Simulation summary

LiBi2TaS6 (R3) | r2SCAN+SOC | valence spin splitting 33 meV | conduction spin splitting 290 meV